{"compound": "La₃MnAlS₇", "space_group": "P6₃, #173", "system": "spins ferromagnetic", "method": "PBEsol+SOC", "magnetization M [μ_B/atom]": 0.42}
{"compound": "wakefieldite (YVO₄)", "system": "+1% biaxial strain in the (100) plane", "method": "DFT (r2SCAN)", "directionally averaged hole effective mass (harmonic mean) [m0]": 4.174, "strain energy [meV/atom]": 2.454, "mean biaxial stress (tension positive) [GPa]": 3.170}